Computed values

[r²SCAN] trigonal Cd4La2K3As3Se4 in P-3m1, trigonal: average volume per atom = 29.5 Å³/atom
[r²SCAN] hexagonal Zr4CdN3 in P6_3/mmc, hexagonal: average volume per atom = 14.7 Å³/atom
[HSE06] trigonal Ti2HfBa3O9 in P-3m1, trigonal: calculated band-gap energy = 3.67 eV
[r²SCAN] hexagonal LiNaO in P6_3/mmc, hexagonal, (0001) slab: ionization potential (IP) = 2.27 eV
[HSE06] monoclinic Zr2PbO6 in P2_1/c, monoclinic: calculated band-gap energy = 2.22 eV
[r²SCAN] La16ThScZn18Si18 in P-6 (remark: the magnetic order is undecided): net magnetization = 0.05 μ_B/atom
[a search for surface states (r²SCAN)] trigonal SrC2 in P3_121, trigonal: surface band gap (semilocal DFT) = 2.77 eV
[r²SCAN+rVV10] hexagonal SnHfBa3Se4S3 in P6_3, hexagonal, (20-21) slab: surface formation energy = 0.60 J m-2
[HSE06] WAsS in R-3m: calculated band-gap energy = 0.70 eV
[r²SCAN] cubic ThPd12Ac3S16 in Fm-3, cubic: formation energy per atom = -1.12 eV/atom
[r²SCAN] triclinic Al9Ca3NaTe16 in P1, triclinic: average volume per atom = 31.6 Å³/atom
[HSEsol] monoclinic SnIn16Ba23P32 in P2, monoclinic, non-spin-polarized: calculated band-gap energy = 1.67 eV